| Formula | Space group | System | Theory | Remark | Result |
|---|---|---|---|---|---|
| wurtzite GaN | P6₃mc, hexagonal | Pb_Ga center, net magnetization 0 μB (q = +1), 1 μB (q = 0) | HSE06 + one-dimensional multiphonon theory | from an extrapolated curve; near or past the s-wave limit, so it only shows fast capture; such values missed their lab check badly, and real capture can be far faster | electron-capture cross section of the +1 charge state at 300 K, direct multiphonon process 1.4e-12 cm²; electron-capture cross section of the +1 charge state at 150 K, direct multiphonon process 2.9e-12 cm²; electron-capture cross section of the +1 charge state at 450 K, direct multiphonon process 8.4e-13 cm²; Cn (300 K, direct multiphonon capture, defect charge q = +1 before capture) 3.6e-05 cm³/s; activation energy of the electron capture cross-section near 300 K, charge state +1 -0.03 eV |
| amorphous InGaZnO₄ with 6.9 OH groups/nm² | - | N atom (in C8H25N4Sn; bonded to 2 C and Sn, and to Ga of the surface) of reacted Sn(NMe2)4 (turned into C8H25N4Sn (with H from the slab, on Ga and O)), surface coverage 0.86 nm⁻² | r²SCAN+rVV10 | one small patch, and a learned potential made the glass; the surface is metastable, as it has a lower form; other products may be lower | length of the shortest nitrogen–carbon bond 1.47 Å; longest N–C bond length 1.48 Å; d(N–Sn) 2.20 Å; length of the N-Ga bond to the substrate 2.01 Å; z − z(top heavy atom of the adsorbate-free surface) 1.2 Å |
| hcp Ru (50-52)[1-210] symmetric tilt boundary | - | - | r²SCAN + Landauer transport | this method missed its lab check; may not be converged | area-specific resistance 0.766 fΩ m²; average probability of electron reflection 53.1 %; Landauer conductance per unit cross-sectional area 0.6930 ×10¹⁵ S/m² |
| the gas-phase dissociative ionization e⁻ + AsMe2Ph → AsMe2⁺ + Ph + 2 e⁻ | - | - | r²SCAN-D4//ωB97X-D3(BJ) | not checked against measurements | 0 K thermochemical threshold energy 10.91 eV |
| indium adatom on a free-standing trigonal-prismatic (2H) MoSe₂ monolayer | - | - | rev-vdW-DF2 | not checked against measurements | E_f(q = 0), referenced to bulk In 1.26 eV |
| Si(100)-(2×1) with Cl-Si-Si-Cl surface dimers (one Cl per dimer atom) | - | reaction Cl* + SiH4 → H* + SiH3Cl, simulation cell cross-section 1.18 nm² | HSE06-D3(BJ)//r²SCAN+rVV10 | r2SCAN+rVV10 missed its lab check on barriers | ΔE‡ (from the adsorbed state) 1.53 eV; TS energy relative to separated reactants 1.36 eV |
| the aqueous cleavage of the Ge-O bond of Ge(OH)3-OGe(OH)3 (a cluster model of GeO2) by HBr | - | 3 further explicit waters, etchant at 1 mol/L, its parts already together, associative path | LC-ωPBE-D3(BJ)/SMD//B3LYP-D4 | this method missed its lab check; in ωB97M-V/SMD it lies below a neighboring minimum, so is no barrier from that side | free energy of the hydrogen-transfer transition state TS2 with respect to the isolated reactants at 25 °C 23.6 kJ mol⁻¹ |
| SiO₂(101) (α-cristobalite, single SiOH: 4.9 nm⁻²) | - | O atom (in Cl2HMoO2; bonded to H and Mo; donating an H bond to O) of the adsorbed product of the step O-MoOCl3* + H2O → O-MoOCl2(OH)* + HCl (earlier: MoOCl4 binds at O-H and loses Cl as HCl), surface coverage 0.61 nm⁻² | r²SCAN ΔSCF on r²SCAN+rVV10 geometries | not checked against measurements; the product may have lower forms | O 1s binding energy shift relative to O bonded to Mo in gas-phase MoOCl₄ -1.63 eV; initial-state contribution to the O 1s core-level shift relative to O bonded to Mo in gas-phase MoOCl₄ -1.53 eV; O 1s core-level shift minus its initial-state part, relative to O bonded to Mo in gas-phase MoOCl₄ -0.10 eV |
| Si₃N₄/Al₀.₂₅Ga₀.₇₅N (polar faces) | - | N atom (bonded to 1 Si at 1.84 Å, 1 Al at 1.91 Å and 2 Ga at 1.98 to 2.06 Å; 5.1 Å from the defect's centre; 0.7 Å into the Al0.25Ga0.75N from the interface at the N face (000-1) of Al0.25Ga0.75N) at an N vacancy (charge +2; spin moment 1 μB; 1.8 Å into the amorphous Si3N4 from the interface at the N face (000-1) of Al0.25Ga0.75N) in a stack | PBEsol ΔSCF on HSE06 geometries | atoms' shifts narrowly missed their lab check; one small model of the interface | N 1s chemical shift due to final-state effects, relative to the same atom in the defect-free system -0.04 eV |
| aqueous conversion of [Mg(H3SiO4)(H2O)5]⁺ (octahedral, singlet, ligand bound by 1 O, protonated at O ×3) to [Mg(H3SiO4)(H2O)4]⁺ (octahedral, singlet, ligand bound by 1 O and 1 OH, protonated at O ×2 and coordinated O) | - | balanced by liquid water; ligand, in any protonation state: silicate | LC-ωPBE-D3(BJ)/SMD//B3LYP-D4 with no outer waters | not checked against measurements | standard ΔG at 25 °C 9.3 kJ mol⁻¹ |
| aqueous [Ni(C6H6O7)(H2O)3] | - | octahedral, triplet, ligand bound by 1 alcohol OH and 2 carboxyl O, protonated at carboxyl O and coordinated alcohol O; ligand, in any protonation state: citrate | ωB97M-V/SMD//B3LYP-D4 with no outer waters | - | E_HOMO -9.720 eV; energy of the lowest unoccupied molecular orbital (which may be diffuse) 0.588 eV; Gibbs energy of solvation in a continuum solvent -268.0 kJ mol⁻¹; electric dipole moment 19.50 D |
| perovskite SrHfO3 | - | (111) film at -2% biaxial strain, space group P21/c, pseudocubic axes a ≤ b ≤ c, single domain at 0 K and fixed strain | r²SCAN+rVV10 with PBEsol's Born charges and ε∞ | not checked against measurements | average static dielectric constant 24.3; through-thickness static relative permittivity 27.6; static dielectric tensor component εaa 24.4; static dielectric tensor component εbb 24.2; static permittivity εc 24.2 |
| Mo(110), with half a layer of O in threefold hollows (2×1) | - | C atom (bonded to 3 H and C; 3.8 Å above the adsorbate-free surface's top heavy atom) of intact adsorbed acetylacetone (enol), coverage 0.89 per nm² | r²SCAN ΔSCF on r²SCAN+rVV10 geometries | not checked against measurements; at best metastable, as a reacted form is lower | initial-state part of the C 1s shift (relative to C bonded to 3 H and C in gaseous Hacac, 1.49 Å from its heavy neighbour, after adding the adsorbate-free surface's work function) 1.24 eV |
| CH₂N/CoAl(110) with mixed Al/Co termination | - | - | optB88-vdW//rev-vdW-DF2 | the same calculation in rev-vdW-DF2 missed its lab check | formation energy (gas-phase references: CH₄, NH₃, H₂) 0.50 eV |
| the gas-phase ligand exchange MoF6 + TiCl4 → MoClF5 + TiCl3F | - | - | PBE0-D3(BJ)//ωB97X-D3(BJ) (ωB97X-V for some structures) | not checked against measurements | relative enthalpy ΔH of the singlet TS in step 1 of 2 at 298 K (separated reactants as zero) 44.4 kJ mol⁻¹ |
| the gas-phase reaction PCl2(OMe) → PCl2 + OMe | - | - | a collision-limit estimate on ωB97M(2)//PBE0-D3(BJ) | not checked against measurements | log10 of the upper limit to the high-pressure-limit rate constant (s⁻¹) at 200 °C -21.8; log10 of the upper limit to the high-pressure-limit rate constant (s⁻¹) at 300 °C -14.7; log10 of the upper limit to the high-pressure-limit rate constant (s⁻¹) at 400 °C -9.7 |
| amorphous Ga2O3 | - | Ga atom (bonded to 4 O at 1.85 to 1.87 Å), defect-free, quenched sample 1 | r²SCAN with semicore states | such values missed their lab check; a learned potential made the glass; the sign means little, as η is near 1 | ⁷¹Ga NMR quadrupolar coupling parameter C_Q 21.5 MHz |
| S_Hf point defect in suspended monolayer 1T-HfS₂ | - | - | r²SCAN+rVV10 + SOC | one charge is never the lowest in HSE06 (negative U); such values missed their lab check | (-1/0) CTL above the VBM 1.46 eV; (-1/0) CTL below the CBM 0.11 eV; (0/-1) charge transition level relative to the vacuum level -5.18 eV; (-2/-1) CTL above the VBM 1.54 eV; (-2/-1) CTL below the CBM 0.02 eV; (-1/-2) charge transition level relative to the vacuum level -5.10 eV |
| amorphous phase of In-Ga-Zn-O with 1:2:1 cation stoichiometry | - | Ga atom (neighbours O at 1.82, 1.83 and 1.87 Å; nearest metal Ga at 2.95 Å; 1.88 Å from the defect) at an O vacancy (charge +1; the missing O was bonded to 3 Ga; nearest metals Ga at 1.7 Å, Ga at 1.9 Å, Ga at 2.6 Å, Ga at 3.4 Å and Zn at 3.4 Å) | HSE06 on r²SCAN geometries | a learned potential made the glass; this form is never the stable one in HSE06 | integrated s spin density within the atom's PAW sphere 0.054 electrons; p-projected spin density integrated over the atomic PAW sphere 0.079 electrons; net spin of d character in the atom's projector augmented-wave sphere 0.012 electrons |
| gaseous GeHMe2Cl | - | name: chlorodimethylgermane | PBE0-D3(BJ)//ωB97X-D3(BJ) | not checked against measurements | first vertical ionization energy 10.24 eV; adiabatic ionization energy 9.70 eV |
| gaseous Rh(Me-amd)(CO)2 | - | Me-amd: N,N'-dimethylacetamidinato | PBE0-D3(BJ) | - | electric dipole moment 3.95 D; E_HOMO -5.96 eV; calculated HOMO–LUMO gap 4.67 eV; E_ZPE 390.3 kJ mol⁻¹; standard molar entropy at 298 K 491 J/(mol K); harmonic wavenumber of the strongest infrared band 2095 cm⁻¹ |
| beta-Si3N4 | P63/m | Mg on Si's site, charge 0, spin 1, about Cs symmetry, nucleus: Si with 4 N at 1.72 to 1.73 Å, 4.12 Å from the atom with the most spin, mean of 3 alike | PBEsol on HSE06 geometries | the isotropic part lacks core polarization | isotropic hyperfine interaction with the ²⁹Si nucleus 8.28 MHz; anisotropic part b of the silicon-29 hyperfine interaction (where A∥ = a + 2b) 0.04 MHz |
| AlCl3 adsorbed on fluorinated anatase TiO2(101), with 5.2 terminal F and 5.2 bridging F per nm² | - | coverage 0.86 per nm², intact | rev-vdW-DF2//r²SCAN+rVV10 | not checked against measurements | adsorption energy E_ads, with ½ E(Al₂Cl₆) as the adsorbate reference -0.13 eV |
| beta-MoGe₂ | I4/mmm, tetragonal | r2SCAN-relaxed structure | HSE06 + Boltzmann transport with a constant relaxation time | the same calculation in r2SCAN missed its lab check on Hall coefficients for a constant mean free path; the mean Hall coefficient's sign depends on the scattering that is assumed | normal Hall coefficient at 295 K (low field along a, negative for n-type conduction) -11.6 ×10⁻¹⁰ m³/C; ordinary Hall resistivity per unit field ρH/B at 295 K for weak B along c (negative for electron-like conduction) 91.8 ×10⁻¹⁰ m³/C; ordinary Hall coefficient R0 in the weak-field limit at 295 K, averaged over directions (negative for electron-like carriers) 22.9 ×10⁻¹⁰ m³/C |